Computed values

optB86b-vdW on r2SCAN geometries run on titanium monosilicide [Pnma], Ni in solid solution, element-rich limits at μ_i = μ_i(pure element) or where a vacancy formation energy reaches zero, other compounds neglected (remark: the same calculation in r2SCAN missed its lab check; this route is in doubt) finished: equilibrium E_a for Si-vacancy-assisted diffusion from the ground-state site, Ti-rich = 3.83 eV, Si-rich equilibrium activation enthalpy of diffusion via V_Si, with its most stable site as the zero of energy = 5.49 eV
PBEsol on r2SCAN geometries run on rhodium silicide [Pnma], K in solid solution, element-rich limits at μ_i = μ_i(pure element) or where a vacancy formation energy reaches zero, other compounds neglected (remark: the same calculation in r2SCAN missed its lab check; this route is in doubt) finished: equilibrium E_a for Si-vacancy-assisted diffusion from the ground-state site, Rh-rich = 2.24 eV, Si-rich equilibrium activation enthalpy of diffusion via V_Si, with its most stable site as the zero of energy = 5.49 eV
RPBE on r2SCAN geometries run on tantalum disilicide [P6222], Ca in solid solution, element-rich limits at μ_i = μ_i(pure element) or where a vacancy formation energy reaches zero, other compounds neglected (remark: the same calculation in r2SCAN missed its lab check) finished: equilibrium E_a for Si-vacancy-assisted diffusion from the ground-state site, Ta-rich = 1.80 eV, Si-rich equilibrium activation enthalpy of diffusion via V_Si, with its most stable site as the zero of energy = 4.47 eV
PBEsol on r2SCAN geometries run on nickel disilicide [Fm-3m], Ca in solid solution, element-rich limits at μ_i = μ_i(pure element) or where a vacancy formation energy reaches zero, other compounds neglected (remark: the same calculation in r2SCAN missed its lab check) finished: equilibrium E_a for Si-vacancy-assisted diffusion from the ground-state site, Ni-rich = 0.75 eV, Si-rich equilibrium activation enthalpy of diffusion via V_Si, with its most stable site as the zero of energy = 1.43 eV
PBEsol on r2SCAN geometries run on cobalt disilicide [Fm-3m], Ga in solid solution, element-rich limits at μ_i = μ_i(pure element) or where a vacancy formation energy reaches zero, other compounds neglected (remark: the same calculation in r2SCAN missed its lab check; this route is in doubt) finished: equilibrium E_a for Si-vacancy-assisted diffusion from the ground-state site, Co-rich = 3.23 eV, Si-rich equilibrium activation enthalpy of diffusion via V_Si, with its most stable site as the zero of energy = 4.34 eV
DFT-r2SCAN run on niobium disilicide [P6222], Zn in solid solution, element-rich limits at μ_i = μ_i(pure element) or where a vacancy formation energy reaches zero, other compounds neglected (remark: this method missed its lab check) finished: equilibrium E_a for Si-vacancy-assisted diffusion from the ground-state site, Nb-rich = 2.46 eV, Si-rich equilibrium activation enthalpy of diffusion via V_Si, with its most stable site as the zero of energy = 3.26 eV
DFT-r2SCAN run on ZrSi2 [Cmcm], dissolved La, rich limits set by the pure elements or spontaneous vacancies, ignoring other compounds (remark: this method missed its lab check) finished: equilibrium E_a for Si-vacancy-assisted diffusion from the ground-state site, Zr-rich = 0.81 eV, Si-rich equilibrium activation enthalpy of diffusion via V_Si, with its most stable site as the zero of energy = 3.98 eV